DFT results

[LAK on r2SCAN geometries] amorphous In-Ga-Zn oxide (In:Ga:Zn = 1:4:1), Ga atom (bonded to 5 O; 2.63 Å from the defect) at interstitial H (charge +1; as a hydroxyl; nearest metals Ga at 2.5 Å, Ga at 2.6 Å, Ga at 2.6 Å, Ga at 3.1 Å and Ga at 3.2 Å) (remark: such values missed their lab check; a learned potential made the glass): ⁷¹Ga quadrupole coupling constant (C_Q) = 22.0 MHz
[HSE06 on r2SCAN geometries] a-Ga-Zn-O (cation ratio Ga:Zn = 5:1), Ga atom (bonded to 5 O; 3.76 Å from the defect) at an O vacancy (charge +2; the missing O was bonded to 2 Ga and 1 Zn; nearest metals Ga at 1.6 Å, Ga at 2.4 Å, Zn at 2.8 Å, Ga at 3.4 Å and Ga at 3.6 Å) (remark: such values missed their lab check; a learned potential made the glass; the sign means little, as η is near 1): ⁷¹Ga quadrupole coupling constant (C_Q) = -14.0 MHz